Simulation summary

Task: estimate the rev-vdW-DF2 result for SiIN(C(CH3)(NCH3))(CH3) adsorbed on Si-terminated NiSi2(111).
Answer: Si-I bond length within the adsorbate 2.51 Å